compound & symmetry & system & theory & result \\
\hline
PtCuAl$_2$ & I4/mmm & - & PBEsol & lowest optical phonon at the zone centre (negative if imaginary) 91.72 cm⁻¹; resistivity from phonons at 300 K (in the basal plane) 9.811 μΩ cm; resistivity from phonons at 300 K (along c) 10.76 μΩ cm; electron-phonon coupling constant λ 0.496; electrons' mean free path at 300 K 13.59 nm \\
Cs4H4TeSSe2 & Cm, no. 8 & - & PBEsol & lowest optical phonon at the zone centre (negative if imaginary) 13.81 cm⁻¹; mean electronic relative permittivity 3.257; long-wavelength refractive index (mean over directions) 1.805 \\
FrAgF$_5$ & C2/m & (010) in-plane biaxial strain of +2% & PBEsol & lowest optical phonon at the zone centre (negative if imaginary) 27.83 cm⁻¹ \\
LaAu2Si2 & I4/mmm & - & HSE06 & lowest optical phonon at the zone centre (negative if imaginary) 61.87 cm⁻¹ \\